First-principles data

Crystal	Symmetry	System	Theory	Result
SrCeI4	C2/c	(11-1) surface, ending in half a plane of I over I	r2SCAN meta-GGA	outward shift δz of outer I atoms with respect to mid-slab -0.01 Å
(201) Ce<sub>2</sub>InPt<sub>2</sub> surface	P4/mbm, no. 127	terminated by half a plane of In, with Ce beneath	r2SCAN meta-GGA	outward shift δz of outer In atoms with respect to mid-slab -0.26 Å
(001) Ca<sub>4</sub>Pd<sub>4</sub>Si<sub>3</sub> surface	C2/c, no. 15	Pd-terminated, with Si beneath	r2SCAN meta-GGA	outward shift δz of outer Pd atoms with respect to mid-slab -1.85 Å
(001) Ca<sub>6</sub>Ga<sub>2</sub>O surface	P2<sub>1</sub>/c, no. 14	terminated by half a plane of O, with 2 Ca beneath	r2SCAN meta-GGA	outward shift δz of outer O atoms with respect to mid-slab -0.38 Å
(101) BaS<sub>2</sub>Zn surface	Pnma, no. 62	Ba-terminated, with Zn beneath	r2SCAN+rVV10	outward shift δz of outer Ba atoms with respect to mid-slab -0.66 Å
(150) FeLaSi<sub>2</sub> surface	Cmcm, no. 63	Fe-terminated, with Si beneath	r2SCAN meta-GGA	outward shift δz of outer Fe atoms with respect to mid-slab -0.36 Å
(110) CIn<sub>2</sub>La<sub>6</sub>O surface	Fm-3m, no. 225	terminated by half a plane of La, with La<sub>2</sub>In<sub>2</sub>CO beneath	r2SCAN meta-GGA	outward shift δz of outer La atoms with respect to mid-slab -0.19 Å
(101) N<sub>5</sub>Ta<sub>4</sub> surface	I4/m, no. 87	N-terminated, with Ta beneath	r2SCAN meta-GGA	outward shift δz of outer N atoms with respect to mid-slab -0.12 Å
BeP<sub>2</sub> (beryllium diphosphide)	P4<sub>1</sub>2<sub>1</sub>2, no. 92	(101) surface, BeP-terminated, with P beneath	r2SCAN meta-GGA	outward shift δz of outer Be atoms with respect to mid-slab -0.61 Å; outward shift δz of outer P atoms with respect to mid-slab 0.06 Å
(100) GeTe<sub>6</sub>V surface	C2/m, no. 12	terminated by 2 Te, with 2 Te and Te beneath	r2SCAN+rVV10	outward shift δz of outer Te atoms with respect to mid-slab 0.03 Å
(120) CdLi<sub>2</sub>O<sub>4</sub>Si surface	Pmn2<sub>1</sub>, no. 31	Li-terminated, with CdO, O and LiO<sub>2</sub> beneath	r2SCAN meta-GGA	outward shift δz of outer Li atoms with respect to mid-slab -0.11 Å
(131) Ge<sub>2</sub>NiPr surface	Cmcm, no. 63	Ni-terminated, with Ge beneath	r2SCAN meta-GGA	outward shift δz of outer Ni atoms with respect to mid-slab -0.47 Å
(100) L12 NaPb<sub>3</sub> surface	-	terminated by half a plane of NaPb, with 2 Pb beneath	r2SCAN meta-GGA	outward shift δz of outer Na atoms with respect to mid-slab -0.25 Å; outward shift δz of outer Pb atoms with respect to mid-slab -0.25 Å
(001) CaCuO<sub>7</sub>P<sub>2</sub> surface	P2<sub>1</sub>/c, no. 14	O-terminated, with Ca beneath	r2SCAN meta-GGA	outward shift δz of outer O atoms with respect to mid-slab -0.42 Å
ScTe	P63/mmc	(0001) surface, ending in half a plane of Te over Sc	r2SCAN meta-GGA	outward shift δz of outer Te atoms with respect to mid-slab 0.04 Å
Sr11Mg2Si10	C2/m	(001) surface, ending in half a plane of Sr over Si	r2SCAN meta-GGA	outward shift δz of outer Sr atoms with respect to mid-slab 0.29 Å
(101) scheelite-type lutetium orthovanadate surface	I4<sub>1</sub>/a, no. 88	Lu-terminated, with O beneath	r2SCAN meta-GGA	outward shift δz of outer Lu atoms with respect to mid-slab -0.35 Å
(001) K<sub>3</sub>LiO<sub>7</sub>P<sub>2</sub> surface	C222<sub>1</sub>, no. 20	terminated by half a plane of K, with O beneath	r2SCAN meta-GGA	outward shift δz of outer K atoms with respect to mid-slab -0.29 Å
(10-10) GdInZn surface	P6<sub>3</sub>/mmc, no. 194	terminated by half a plane of Gd, with ZnIn beneath	r2SCAN meta-GGA	outward shift δz of outer Gd atoms with respect to mid-slab -0.29 Å
(0001) NdTe<sub>2</sub>Tl surface	R-3m, no. 166	terminated by half a plane of Tl, with Te beneath	r2SCAN+rVV10	outward shift δz of outer Tl atoms with respect to mid-slab -0.38 Å
(0001) IrLi<sub>2</sub>Si<sub>3</sub> surface	P6<sub>3</sub>/mmc, no. 194	terminated by half a plane of Si, with Li beneath	r2SCAN meta-GGA	outward shift δz of outer Si atoms with respect to mid-slab -0.19 Å
(110) Ge<sub>2</sub>O<sub>6</sub>Zr surface	C2/c, no. 15	GeO<sub>2</sub>-terminated, with O beneath	r2SCAN meta-GGA	outward shift δz of outer Ge atoms with respect to mid-slab 0.01 Å
(20-1) Sc<sub>2</sub>Te<sub>4</sub>Y surface	C2/m, no. 12	Te-terminated, with Sc beneath	r2SCAN+rVV10	outward shift δz of outer Te atoms with respect to mid-slab 0.05 Å
In7AlSb8	F-43m	(100) surface, ending in half a plane of In over 4 Sb	r2SCAN+rVV10	outward shift δz of outer In atoms with respect to mid-slab -1.41 Å